formula	symmetry	system	theory	remark	result
TiHfCN	Pmm2	-	HSE12s	-	DOS within ~0.4 eV of EF 0.221 states/eV per atom
C15 TiCo₂	Fd-3m	Ag substituting for Co, 1 in 16	SOGGA11	-	DOS within ~0.4 eV of EF 1.602 states/eV per atom
FePt8	-	(100) film, about 8 Å thick ({110} on the underlying cubic axes), with Cu for the outermost Pt	HSE06 hybrid DFT	-	calculated energy gap 0.00 eV
Ru7Rh2Pt5	P3m1	Fe substituting for Rh (next to 3 Pt, 6 Rh and 3 Ru), 16.7% Fe	GGA-PBEsol	doubtful	net spin magnetic moment per cell 2.603 μB
RuCo₂Ni₃Al₆	Pmm2	Cu substituting for Ni (next to 8 Al, 5 Ni and 1 Ru), 1 in 6	r2SCAN meta-GGA	-	DOS within ~0.4 eV of EF 0.328 states/eV per atom; spin polarization P close to the Fermi level 12.11 %; net spin magnetic moment per cell 2.986 μB; highest spin moment of any atom 0.981 μB
BaMg₂AgSi	I4mm	neutral antisite Si on the Ag sublattice, 25-atom cell	GGA-PBEsol	-	DOS within ~0.4 eV of EF 0.397 states/eV per atom
Y₅RuAg₄	-	(101)-oriented film, about 10 Å thick (on the ordered crystal's own axes)	HSE06 hybrid DFT	-	DOS within ~0.2 eV of EF 0.602 states/eV per atom
ScIn₃GaN₅	R3m	(11-20) slab, 5.2 Å film	HSE06 hybrid DFT	-	calculated energy gap 1.53 eV
MgMnAu2	P4/mmm	(110) surface, 4.5 Å film	GGA-PBEsol	-	surface formation energy 1.12 J/m2
Zn₂SiO₄-II	-	As substituting for Zn, 1 in 8	SOGGA	doubtful: it includes the strain energy of another functional's geometry	ΔE_sub 3.69 eV
ScHf₄N₄	I4/m	(001) slab, 6.7 Å film	r²SCAN+D3(BJ)-ATM+SOC	doubtful: it includes the strain energy of another functional's geometry	surface formation energy 1.85 J/m2
BaSb₂B₂O₇	R32	Ge substituting for Sb, 1 in 8	HSE06 hybrid DFT	-	ΔE_sub 0.51 eV
Cs₃CrF₆	Fm-3m	-	r2SCAN meta-GGA	doubtful	CBM effective mass 1.89 m_e
La₄SbSe₃	I4/mmm	Sn substituting for Sb, 1 in 5	r²SCAN+SOC	-	DOS within ~0.4 eV of EF 0.541 states/eV per atom
InGaTe₃	P2₁/c	(001) slab, 22.1 Å film	HSE06 hybrid DFT	-	calculated energy gap 1.46 eV
Cs2ReFBr5	I4mm	(100) surface, 11.2 Å film	r2SCAN meta-GGA	not the ground state	CBM depth below vacuum 4.40 eV